DFT results

compound & symmetry & system & theory & remark & activation energy for migration along [100] neglecting zero-point energy [eV] & [100] migration barrier ΔE$_{mig}$ including zero-point vibrational energy (ZPVE) [eV] \\
\hline
TiSi & Pnma & I migration by the interstitial mechanism, at rest I takes a site of Si and pushes that atom out & r2SCAN & not checked against measurements; the lowest interstitial has a host atom off its site, which may take a high barrier to reach; in the undisturbed crystal it would dissolve less, bind to vacancies much more strongly and perhaps move faster; the small cell strains the interstitial, raising its energy; the small cell strains the saddle, raising its energy & 2.09 & 2.08 \\